Simulation summary

Cs2CrClBr5 (space group I4mm) (spins alternating (101) planes) was studied in AM05, where its largest spin moment on one atom equals 2.262 μB.
Within PBEsol+DMFT, TaRhPtZn (space group #119) is found to have a largest lasting moment of a d shell in the paramagnet of 0.040 μB, a largest instantaneous moment of a d shell of 1.191 μB and a mass enhancement of the quasiparticles of 1.027.